At the transition-state theory on r²SCAN+rVV10 level, the reaction [C6H13S]* + Ru(EtCp)2 → EtCp* + [C6H13S]Ru(EtCp) (Ru(EtCp)2 = bis(ethylcyclopentadienyl)ruthenium) at a full inhibitor layer of hexanethiol (bound by HexSH → C6H13S* + ½ H2; 6.1 per nm²), less one molecule per cell, on clean copper (111) surface (1.48 nm² surface unit cell, gas-phase pressure of 10 Pa) (remark: not checked against measurements; a lower path may exist; an inhibitor lifts off the surface, over an unknown barrier; from a constrained structure, not a true saddle; the final products' energy is unknown; with estimated vibrations) shows a log10(r_net / s⁻¹) per site at 150 °C, competing reactions neglected of -64.6, a log10(r_net / s⁻¹) per site at 250 °C, competing reactions neglected of -52.4 and a log10(r_net / s⁻¹) per site at 350 °C, competing reactions neglected of -44.0.
At the transition-state theory on ωB97M-V//r²SCAN+rVV10 level, the reaction O-H* + Ru(PhEt)(Et-chd) → O-Ru(Et-chd)(PhEt·H)* (Ru(PhEt)(Et-chd) = (1-ethyl-1,4-cyclohexadiene)(ethylbenzene)ruthenium) on amorphous HfO2 with 6.7 OH per nm² (1.19 nm² cell, gas at 10 Pa) (remark: r2SCAN+rVV10 missed its lab check on sticking probabilities; a lower path may exist; crowded by its periodic images; one patch of a glass that a learned potential made; the product can fall back, so it assumes a further step that takes 1 s; with estimated vibrations) shows a log10(r_net / s⁻¹) per site at 150 °C, competing reactions neglected of -16.3, a log10(r_net / s⁻¹) per site at 250 °C, competing reactions neglected of -14.4, a log10(r_net / s⁻¹) per site at 350 °C, competing reactions neglected of -14.7 and a log10(r_net / s⁻¹) per site at 450 °C, competing reactions neglected of -14.9.
According to transition-state theory on r²SCAN+rVV10, the reaction BuSH → SBu* + H* (by S-H scission, opening one of the surface's Si-N bonds; BuSH = butanethiol) on β-Si3N4(0001) surface terminated with 6.0 OH nm⁻² and 6.0 NH nm⁻² (1.50 nm² surface unit cell, gas-phase pressure of 10 Pa) (remark: this method missed its lab check on sticking probabilities; a higher saddle may lie on the way; a lower path may exist; the product can fall back, so it assumes a further step that takes 1 s; the slab has a lower form; with estimated vibrations) has a log10(r_net / s⁻¹) per site at 150 °C, competing reactions neglected of -27.1, a log10(r_net / s⁻¹) per site at 250 °C, competing reactions neglected of -24.8, a log10(r_net / s⁻¹) per site at 350 °C, competing reactions neglected of -23.2 and a log10(r_net / s⁻¹) per site at 450 °C, competing reactions neglected of -22.0.
At the transition-state theory on r²SCAN+rVV10 level, the reaction C5H13O2Si* + H2 → C5H14O2Si + H* at a full inhibitor layer of trimethoxy(propyl)silane (bound by Si(nPr)(OMe)3 + H* → SiC5H13O2* + CH4O; 2.8 per nm²) on amorphous SiO2 film surface with an areal OH density of 4.1/nm² (1.45 nm² surface unit cell, gas-phase pressure of 10 Pa) (remark: this method missed its lab check on layers' densities and losses; one patch of a glass that a learned potential made; the loss may only thin the layer; the slab has a lower form) shows a log10(r_net / s⁻¹) per site at 150 °C, competing reactions neglected of -29.0, a log10(r_net / s⁻¹) per site at 250 °C, competing reactions neglected of -23.1, a log10(r_net / s⁻¹) per site at 350 °C, competing reactions neglected of -19.1 and a log10(r_net / s⁻¹) per site at 450 °C, competing reactions neglected of -16.1.